Formula; Symmetry; Theory; Result
Al3Ga2Ag; C2/m; r2SCAN meta-GGA; "unscreened Drude ħω_p 8.63 eV; lowest unscreened intraband plasma energy over electric-field directions 8.03 eV; position of the lowest plasmon resonance 14.51 eV; Q_LSP (−ε′/ε″) at 633 nm 1.2; solar absorptance α_s (opaque) 14 %; T_lum (film thickness 10 nm) 9 %"
Al2Pd8Ti; Immm; r2SCAN meta-GGA; "unscreened Drude ħω_p 3.92 eV; lowest unscreened intraband plasma energy over electric-field directions 3.39 eV; Q_LSP (−ε′/ε″) at 633 nm 0.07; solar absorptance α_s (opaque) 38 %; T_lum (film thickness 10 nm) 15 %; hyperbolic window width 0.00 eV"